HSE06 ΔSCF gives an added N atom (bonded to 1 H at 1.02 Å, 1 Ga at 1.91 Å, 1 Zn at 1.98 Å and 1 Al at 2.00 Å; 0.6 Å into the amorphous In3GaZn2O8 from the interface) at an O vacancy with added NH (charge 0; 1.1 Å into the amorphous In3GaZn2O8 from the interface) in a stack of all-amorphous Al2O3-on-In3GaZn2O8 stack (remark: atoms' shifts narrowly missed their lab check; one small model of the interface) a N 1s core level to amorphous In3GaZn2O8 VBM energy separation (calibrated to one measured peak) of 394.60 eV.